Simulation summary

1. CaF24Ni8 (space group R32, no. 155), wavelength: 555, thickness: 200: r²SCAN minimum ħω_p over polarizations 1.70 eV, middle principal plasma frequency normalised by the highest 0.91, optical transmission window width above the lowest-energy plasmon 0.00 eV, reflectance at 555 nm 4 %, plasmonic figure of merit −ε′/ε″ at 555 nm 0.00, lightness in CIE L*a*b* colour space 35
2. Al5C7Zr4 (space group P6_3/mmc, no. 194): r2SCAN+rVV10 minimum ħω_p over polarizations 0.60 eV, middle principal plasma frequency normalised by the highest 1, flat-surface solar absorptance 57 %, daylight transmittance at a film thickness of 10 nm 41 %, plasmonic figure of merit −ε′/ε″ at 633 nm 0.00, reflectance at 633 nm 32 %
3. Y2RhAg (space group Fm-3m), wavelength: 633, thickness: 10: PBEsol minimum ħω_p over polarizations 5.41 eV, middle principal plasma frequency normalised by the highest 1, reflectance at 633 nm 41 %, plasmonic figure of merit −ε′/ε″ at 633 nm 0.00, lightness in CIE L*a*b* colour space 73, color coordinate a* -6
4. NSY2 (space group R-3m, no. 166): r²SCAN minimum ħω_p over polarizations 3.97 eV, middle principal plasma frequency normalised by the highest 1, flat-surface solar absorptance 52 %, daylight transmittance at a film thickness of 200 nm 1 %, plasmonic figure of merit −ε′/ε″ at 555 nm 0.12, reflectance at 555 nm 27 %